* Mn4Ga3Al (No. 47): DFT-PBEsol magnetic moment 1.19 μB/atom